## 6H-perovskite Ru2CuBa3O9 (Cmcm, No. 63)
DFT (r2SCAN) results
volume: 13.7 Å³ per atom

## Pt3NbSi (Cmcm, No. 63)
DFT (r2SCAN) results
volume: 15.7 Å³ per atom

## SnCoMn2Ti2 (P-3m1, No. 164)
DFT (r2SCAN) results
largest atomic moment: 3.05 μB
magnetisation: 0.67 T
size of the spin polarisation at Fermi level: 36 %
lead of parallel spins over the best other order: 83 meV per magnetic atom

## Pd3Cs2Se4 (Fmmm, No. 69)
HSEsol results
net magnetic moment: 0.00 μB per atom

## GaZnTe2I (C2221, No. 20)
r²SCAN+rVV10 results
shear modulus: 18 GPa
Young's modulus: 46 GPa

## Mg4La3Sb5O21 (30-1) surface (C2, No. 5)
r²SCAN+U results
remark: may be polar
surface energy: 1.22 J/m²

## MnFeSi (Pnma), (210) surface
DFT (r2SCAN) results
surface energy: 1.89 J/m²

## Nb2SiO7 (P21, No. 4)
r²SCAN+rVV10 results
volume: 13.2 Å³ per atom

## chromium germanium carbide MAX phase (10-12) surface
DFT (PBEsol) results
surface energy: 1.87 J/m²

## lithium nitrate (P6122, No. 178)
hybrid DFT (HSE06) results
calculated least direct gap: 5.69 eV

## Al2TiS4 (Pmmn)
r²SCAN+rVV10 results
remark: the magnetic order is undecided
net magnetic moment: 0.00 μB per atom

## Ag2CsF5 (C2/c, No. 15)
DFT (r2SCAN) results
density: 4.97 g/cm³
energy above competing phases: 34 meV/atom
cohesive energy: 3.12 eV/atom

## NiAs-type vanadium monotelluride
hybrid DFT (HSE06) results
net magnetic moment: 0.00 μB per atom

## InGd3O6 (21-31) surface (R-3, No. 148)
DFT (r2SCAN) results
surface energy: 1.25 J/m²

## Ho5Cr2O12 (C2)
r²SCAN+U results
bulk modulus: 174 GPa

## ScKCs2F6 (Fm-3m, No. 225)
a learned potential, at 300 K with vibrations, on a structure that the potential relaxed and DFT didn't results
volume at 300 K with vibrations by a learned potential: 19.48 Å³ per atom

## IrFe2MnO6 (P-1, No. 2)
r²SCAN+U results
remark: the magnetic order is undecided
largest atomic moment: 4.02 μB
magnetisation: 0.00 T
lead of parallel spins over the best other order: -75 meV per magnetic atom

## WSnTiO7 (P21, No. 4)
r²SCAN+rVV10 results
calculated least direct gap: 2.98 eV

## V2O5P (C2/c, No. 15)
PBE0 results
volume: 11.1 Å³ per atom

## Co2CrSi (Fm-3m)
DFT (r2SCAN) results
shear modulus: 114 GPa
Young's modulus: 296 GPa

## Hf2Mo2N (P4/nmm)
DFT (r2SCAN) results
formation energy: -0.68 eV per atom

## AuAgCs2 (110) surface (Fm-3m, No. 225)
DFT (r2SCAN) results
surface energy: 0.17 J/m²

## BeMgO2 (Pca21, No. 29)
DFT (r2SCAN) results
volume: 8.3 Å³ per atom

## TaRu (P2/m)
revTPSS results
density: 15.06 g/cm³
states at Fermi level: 0.34 per eV per atom
experiment: TaRu (L1_0, P4/mmm): density 14.83 g/cm³

## IrNi2O5 (P-1, No. 2)
r²SCAN+U results
remark: the magnetic order is undecided
largest atomic moment: 1.72 μB
magnetisation: 0.13 T
size of the spin polarisation at Fermi level: 100 %

## ZrSi6 (Cmcm)
DFT (r2SCAN) results
formation energy: -0.25 eV per atom

## TcTiO4 (C2/m, No. 12)
r²SCAN+U results
bulk modulus: 219 GPa

## Ni3SiO5 (R-3, No. 148)
r²SCAN+U results
calculated least direct gap: 3.66 eV

## CuLaSiTe4 (P4/nmm, No. 129)
r²SCAN+rVV10 results
net magnetic moment: 0.00 μB per atom

## HgSe2S4 (C2, No. 5)
DFT (r2SCAN) results
calculated band gap: 1.63 eV

## Cu2AgAsS4 (I-4, No. 82)
DFT (r2SCAN) results
density: 4.65 g/cm³
energy above competing phases: 48 meV/atom
cohesive energy: 3.38 eV/atom

## NiGe35Si4 (I-4)
DFT (r2SCAN) results
density: 5.06 g/cm³
energy above competing phases: 64 meV/atom
cohesive energy: 3.94 eV/atom
states at Fermi level: 0.20 per eV per atom